formula & symmetry & case & method & remark & result \\
\hline
AuBaGe & P6$_3$/mmc & - & PBEsol & - & density of states within about 0.4 eV of the Fermi energy 0.720 states/eV per atom \\
NbW3S6Se2 & P-6m2 & neutral S vacancy (site 1 of 3), 36-atom cell & rev-vdW-DF2 & - & density of states within about 0.4 eV of the Fermi energy 0.259 states/eV per atom \\
TiNb2Ge6 & C222 & neutral Ge vacancy (next to 5 Ge, 4 Nb and 1 Ti), 36-atom cell & BLYP & - & density of states within about 0.4 eV of the Fermi energy 0.418 states/eV per atom \\
Pt$_7$Sn & Fm-3m & - & HSE12 & - & density of states within about 0.4 eV of the Fermi energy 0.685 states/eV per atom \\
C$_4$Ti$_3$W & I4/mmm & rhenium incorporated on the tungsten sublattice, 1/4 substitution & LDA & - & density of states within about 0.4 eV of the Fermi energy 0.299 states/eV per atom \\
MoTaW$_5$ & Fmm2 & vanadium incorporated on the tungsten sublattice (site 1 of 5), x_V = 10% & HSEsol & - & density of states within about 0.4 eV of the Fermi energy 0.363 states/eV per atom \\
Al$_3$FeLa$_3$Si$_2$ & P31m & germanium incorporated on the silicon sublattice, 1/6 substitution & r2SCAN-L & - & density of states within about 0.4 eV of the Fermi energy 0.540 states/eV per atom \\
HfScTi$_4$Zr$_2$ & Amm2 & - & PBEsol & - & density of states within about 0.4 eV of the Fermi energy 1.168 states/eV per atom; ΔE$_{mix}$ vs. Amm2 ScHfZr$_6$ and Amm2 ScHfTi$_6$ 14.25 meV atom⁻¹ \\
Cr$_5$W & P-1 & - & HISS+SOC & - & density of states within about 0.4 eV of the Fermi energy 0.366 states/eV per atom \\
AgMgPtZr & F-43m & tantalum incorporated on the zirconium sublattice, 1/8 substitution & r2SCAN & - & density of states within about 0.4 eV of the Fermi energy 0.579 states/eV per atom \\
Ga$_2$LaPdPt & Cmme & silver incorporated on the platinum sublattice, 1/6 substitution & optB88-vdW & - & density of states within about 0.4 eV of the Fermi energy 0.617 states/eV per atom \\
Bi$_2$O$_2$Te & I4/mmm & - & HSE06 & - & density of states within about 0.4 eV of the Fermi energy 0.026 states/eV per atom \\
MoPt$_3$ & P4/mmm & neutral platinum-on-molybdenum antisite defect, 36-atom host supercell & LDA & - & density of states within about 0.4 eV of the Fermi energy 0.852 states/eV per atom \\
CoIrMo$_6$ & Pm-3 & - & GAM & - & density of states within about 0.4 eV of the Fermi energy 1.071 states/eV per atom; spin polarization near the Fermi level -9.55 %; largest atomic spin magnetic moment 1.769 μB \\
Sr2Au3AgGa4 & C222 & In substituting for Au (5-fold site), 1 in 9 & LDA & - & density of states within about 0.4 eV of the Fermi energy 0.438 states/eV per atom \\
Ba$_2$Pd$_4$Sn$_3$Sr & P-4m2 & neutral palladium-on-tin antisite defect (4-fold site), 30-atom host supercell & PBEsol & - & density of states within about 0.4 eV of the Fermi energy 0.580 states/eV per atom \\
Sc5O2 & P-1 & - & MS-B86bl & - & density of states within about 0.4 eV of the Fermi energy 0.996 states/eV per atom \\
Ir3Si & I4/mcm & - & LDA & doubtful: the average over energy may be far from the value at the Fermi level itself, and can even change the other way & density of states within about 0.4 eV of the Fermi energy 0.617 states/eV per atom \\
C$_2$Ge$_7$Si$_5$ & R3m & - & HSE06 & - & density of states within about 0.4 eV of the Fermi energy 0.042 states/eV per atom \\
hexagonal MoP & - & - & LDA & - & density of states within about 0.4 eV of the Fermi energy 0.422 states/eV per atom \\
Al$_3$Sb$_3$Ti$_{10}$ & P-62m & neutral argon interstitial, 32-atom host supercell & LDA & - & density of states within about 0.4 eV of the Fermi energy 0.836 states/eV per atom \\
TaMoS2Se2 & Pmc21 & - & optB88-vdW & - & density of states within about 0.4 eV of the Fermi energy 0.515 states/eV per atom \\
NSi$_3$Ta$_5$ & P6$_3$/mcm & neutral silicon vacancy, 36-atom host supercell & HISS & - & density of states within about 0.4 eV of the Fermi energy 0.314 states/eV per atom \\
Au$_8$CaNi$_4$ & C2/m & platinum incorporated on the gold sublattice (14-fold site), 1/16 substitution & HLE17 & - & density of states within about 0.4 eV of the Fermi energy 0.651 states/eV per atom \\
V3Cr2Al & P4/mmm & - & PBEsol & - & density of states within about 0.4 eV of the Fermi energy 0.883 states/eV per atom \\
Mo$_3$Ni$_2$W$_3$ & P4mm & neutral nickel vacancy (next to 8 Mo and 4 W), 32-atom host supercell & PBEsol & - & density of states within about 0.4 eV of the Fermi energy 0.873 states/eV per atom \\
Ga$_2$Ni$_3$Y & P6/mmm & scandium incorporated on the yttrium sublattice (6-fold site), 1/6 substitution & MGGAC & - & density of states within about 0.4 eV of the Fermi energy 0.525 states/eV per atom \\
B$_2$Nb$_3$ & P4/mbm & gold incorporated on the niobium sublattice (6-fold site), 1/18 substitution & vdW-DF3-opt2 & - & density of states within about 0.4 eV of the Fermi energy 0.385 states/eV per atom \\
N$_8$Sc$_5$Ti$_3$ & R-3m & indium incorporated on the scandium sublattice (site 1 of 3), x_In = 10% & PBEsol & - & density of states within about 0.4 eV of the Fermi energy 0.257 states/eV per atom \\
Sc2Rh6B & Fm-3m & neutral Sc-on-Rh antisite, 36-atom cell & r2SCAN & - & density of states within about 0.4 eV of the Fermi energy 0.660 states/eV per atom \\
Au$_4$In$_5$Sn$_3$ & Cm & cadmium incorporated on the indium sublattice (site 3 of 5), 1/15 substitution & r2SCAN+SOC & - & density of states within about 0.4 eV of the Fermi energy 0.319 states/eV per atom \\
HfAgGe2 & P4/nmm & - & BEEF-vdW & - & density of states within about 0.4 eV of the Fermi energy 0.405 states/eV per atom \\